DFT results

InYSe$_{3}$ (space group R3m, #160) by r2SCAN+rVV10 => shear modulus μ 19 GPa, elastic modulus 47 GPa